Computed values

Task: estimate the r2SCAN+rVV10 result for a wurtzite Al₀.₆₇Sc₀.₃₃N(0001) film sandwiched between two Ta(111) electrodes under short-circuit boundary conditions (8 cation planes thick, ordered alloy with zigzag chains of the rarer cation, bcc Ta strained to fit the film, single domain, planes counted from the interface that the polarization points away from) (remark: not checked against measurements; the electrode is strained by up to 5.3%; an electrode reconstructed; an interface reacted).
Answer: out-of-plane polar cation–anion displacement in cation layer 1 0.48 Å, out-of-plane polar cation–anion displacement in cation layer 2 0.48 Å, out-of-plane polar cation–anion displacement in cation layer 3 0.48 Å, out-of-plane polar cation–anion displacement in cation layer 4 0.48 Å, out-of-plane polar cation–anion displacement in cation layer 5 0.49 Å and out-of-plane polar cation–anion displacement in cation layer 6 0.49 Å

Task: estimate the r2SCAN+rVV10 result for a shorted capacitor of tetragonal (P4mm) BaTiO3 (001) between SrO-ended SrRuO3(001) electrodes (17 cation planes thick, ending in TiO2, at -0.6% biaxial strain, cubic perovskite SrRuO3 strained to fit the film, abrupt single-domain model, planes counted from the interface that the polarization points away from) (remark: not checked against measurements).
Answer: out-of-plane polar cation–anion displacement in cation layer 1 0.11 Å, out-of-plane polar cation–anion displacement in cation layer 2 0.09 Å, out-of-plane polar cation–anion displacement in cation layer 3 0.10 Å, out-of-plane polar cation–anion displacement in cation layer 4 0.09 Å, out-of-plane polar cation–anion displacement in cation layer 5 0.11 Å and out-of-plane polar cation–anion displacement in cation layer 6 0.08 Å

Q: What does r2SCAN+rVV10 give for ferroelectric t-BaTiO₃(001) (P4mm) between (001)-oriented platinum plates with no voltage across them (16 cation planes thick, ending in TiO2 below and BaO above, fcc Pt strained to fit the film, abrupt single-domain model, polarized toward the top interface, reached by spontaneous reversal from the opposite polarity, planes counted from the interface that the polarization points away from) (remark: not checked against measurements)?
A: The out-of-plane polar cation–anion displacement in cation layer 1 is 0.07 Å, the out-of-plane polar cation–anion displacement in cation layer 2 is 0.16 Å, the out-of-plane polar cation–anion displacement in cation layer 3 is 0.16 Å, the out-of-plane polar cation–anion displacement in cation layer 4 is 0.15 Å, the out-of-plane polar cation–anion displacement in cation layer 5 is 0.16 Å and the out-of-plane polar cation–anion displacement in cation layer 6 is 0.15 Å.

Q: What does r2SCAN+rVV10 give for a wurtzite AlN(0001) film sandwiched between two Pt(001) electrodes under short-circuit boundary conditions (single-domain film of 8 cation layers, sharp interfaces, fcc Pt electrodes strained to the film lattice, layer 1 at the interface P points away from) (remark: not checked against measurements)?
A: The out-of-plane polar cation–anion displacement in cation layer 1 is 0.51 Å, the out-of-plane polar cation–anion displacement in cation layer 2 is 0.59 Å, the out-of-plane polar cation–anion displacement in cation layer 3 is 0.59 Å, the out-of-plane polar cation–anion displacement in cation layer 4 is 0.59 Å, the out-of-plane polar cation–anion displacement in cation layer 5 is 0.59 Å and the out-of-plane polar cation–anion displacement in cation layer 6 is 0.59 Å.

Q: What does r2SCAN+rVV10 give for a PbTiO₃(001) thin-film capacitor (polar tetragonal P4mm phase) with TiN(001) electrodes at zero bias (short circuit) (16 cation planes thick, ending in TiO2 below and PbO above, rock-salt TiN strained to fit the film, abrupt single-domain model, polarized away from the top interface, planes counted from the interface that the polarization points away from) (remark: not checked against measurements; the electrode is strained by up to 8.1%)?
A: The out-of-plane polar cation–anion displacement in cation layer 1 is 0.61 Å, the out-of-plane polar cation–anion displacement in cation layer 2 is 0.38 Å, the out-of-plane polar cation–anion displacement in cation layer 3 is 0.51 Å, the out-of-plane polar cation–anion displacement in cation layer 4 is 0.35 Å, the out-of-plane polar cation–anion displacement in cation layer 5 is 0.47 Å and the out-of-plane polar cation–anion displacement in cation layer 6 is 0.33 Å.

Task: estimate the r2SCAN+rVV10 result for a shorted capacitor of wurtzite Al0.67Sc0.33N (0001) on Ti-ended TiN(111) and under Ru(0001) (8 cation planes thick, ordered alloy with zigzag chains of the rarer cation, rock-salt TiN and hcp Ru strained to fit the film, abrupt single-domain model, polarized away from the top interface, planes counted from the interface that the polarization points away from) (remark: not checked against measurements; the bottom electrode is strained by up to 5.6%).
Answer: out-of-plane polar cation–anion displacement in cation layer 1 0.49 Å, out-of-plane polar cation–anion displacement in cation layer 2 0.51 Å, out-of-plane polar cation–anion displacement in cation layer 3 0.51 Å, out-of-plane polar cation–anion displacement in cation layer 4 0.51 Å, out-of-plane polar cation–anion displacement in cation layer 5 0.51 Å and out-of-plane polar cation–anion displacement in cation layer 6 0.51 Å

Q: What does r2SCAN+rVV10 give for FE Hf₀.₅Zr₀.₅O₂(111) (Pca2_1) between (111)-oriented platinum plates with no voltage across them (6 cation layers, ordered alloy, fcc Pt strained to match the film, abrupt interfaces, single domain, polarization referenced to cubic fluorite, layers numbered along the polarization direction) (remark: not checked against measurements; an electrode reconstructed)?
A: The out-of-plane polar cation–anion displacement in cation layer 1 is 0.13 Å, the out-of-plane polar cation–anion displacement in cation layer 2 is 0.17 Å, the out-of-plane polar cation–anion displacement in cation layer 3 is 0.17 Å, the out-of-plane polar cation–anion displacement in cation layer 4 is 0.17 Å, the out-of-plane polar cation–anion displacement in cation layer 5 is 0.17 Å and the out-of-plane polar cation–anion displacement in cation layer 6 is 0.23 Å.

Task: estimate the r2SCAN+rVV10 result for a shorted capacitor of wurtzite Al0.67Sc0.33N (0001) on Pt(111) and under Al(111) (8 cation planes thick, ordered alloy with zigzag chains of the rarer cation, fcc Pt and fcc Al strained to fit the film, abrupt single-domain model, polarized toward the top interface, planes counted from the interface that the polarization points away from) (remark: not checked against measurements).
Answer: out-of-plane polar cation–anion displacement in cation layer 1 0.41 Å, out-of-plane polar cation–anion displacement in cation layer 2 0.48 Å, out-of-plane polar cation–anion displacement in cation layer 3 0.48 Å, out-of-plane polar cation–anion displacement in cation layer 4 0.48 Å, out-of-plane polar cation–anion displacement in cation layer 5 0.48 Å and out-of-plane polar cation–anion displacement in cation layer 6 0.48 Å

Task: estimate the r2SCAN+rVV10 result for a P4mm PbTiO₃(001) slab between two SrO-terminated SrRuO₃(001) electrodes held at the same potential (17 cation planes thick, ending in TiO2, cubic perovskite SrRuO3 strained to fit the film, abrupt single-domain model, with Hf in place of all the outermost cations at its top interface, polarized toward the top interface, planes counted from the interface that the polarization points away from) (remark: not checked against measurements).
Answer: out-of-plane polar cation–anion displacement in cation layer 1 0.23 Å, out-of-plane polar cation–anion displacement in cation layer 2 0.26 Å, out-of-plane polar cation–anion displacement in cation layer 3 0.22 Å, out-of-plane polar cation–anion displacement in cation layer 4 0.26 Å, out-of-plane polar cation–anion displacement in cation layer 5 0.22 Å and out-of-plane polar cation–anion displacement in cation layer 6 0.26 Å

Task: estimate the r2SCAN+rVV10 result for FE HfO₂(111) (Pca2_1) between (111)-oriented aluminum plates with no voltage across them (6 cation planes thick, fcc Al strained to fit the film, abrupt single-domain model, polarization counted from cubic fluorite, planes counted from the interface that the polarization points away from) (remark: not checked against measurements).
Answer: out-of-plane polar cation–anion displacement in cation layer 1 0.16 Å, out-of-plane polar cation–anion displacement in cation layer 2 0.17 Å, out-of-plane polar cation–anion displacement in cation layer 3 0.17 Å, out-of-plane polar cation–anion displacement in cation layer 4 0.18 Å, out-of-plane polar cation–anion displacement in cation layer 5 0.17 Å and out-of-plane polar cation–anion displacement in cation layer 6 0.20 Å

Task: estimate the r2SCAN+rVV10 result for a wurtzite AlN(0001) film sandwiched between two Cu(111) electrodes under short-circuit boundary conditions (single-domain film of 8 cation layers, sharp interfaces, fcc Cu electrodes strained to the film lattice, layer 1 at the interface P points away from) (remark: not checked against measurements).
Answer: out-of-plane polar cation–anion displacement in cation layer 1 0.57 Å, out-of-plane polar cation–anion displacement in cation layer 2 0.58 Å, out-of-plane polar cation–anion displacement in cation layer 3 0.58 Å, out-of-plane polar cation–anion displacement in cation layer 4 0.58 Å, out-of-plane polar cation–anion displacement in cation layer 5 0.58 Å and out-of-plane polar cation–anion displacement in cation layer 6 0.58 Å

Task: estimate the r2SCAN+rVV10 result for a wurtzite Al₀.₆₇Sc₀.₃₃N(0001) film sandwiched between two Ir(111) electrodes under short-circuit boundary conditions (film thickness: 8 cation planes, alloy order: zigzag minority-cation chains, electrodes: fcc Ir strained to the film, interfaces: abrupt, single domain, plane order: tail to head of P) (remark: not checked against measurements).
Answer: out-of-plane polar cation–anion displacement in cation layer 1 0.48 Å, out-of-plane polar cation–anion displacement in cation layer 2 0.52 Å, out-of-plane polar cation–anion displacement in cation layer 3 0.52 Å, out-of-plane polar cation–anion displacement in cation layer 4 0.52 Å, out-of-plane polar cation–anion displacement in cation layer 5 0.51 Å and out-of-plane polar cation–anion displacement in cation layer 6 0.52 Å